We ran MEAM (force field) on MnFe2Ni [I4/mmm] (-1% biaxial strain in the (001) plane) (remark: without LO-TO splitting) and found that its highest optical phonon frequency at Γ is 261 cm^-1.
When SnGe [F-43m] (+4.5% biaxial strain in the (001) plane) is calculated with DFT (LDA), the atomic volume is 29.0 Å3/atom.
When In3AlSb2As2 [R3m] is calculated with MN12-SX, the calculated band gap is 0.00 eV.
We ran rSCAN on L12 TaIr3 [Pm-3m] (at 2 GPa) and found that its calculated band gap is 0.00 eV.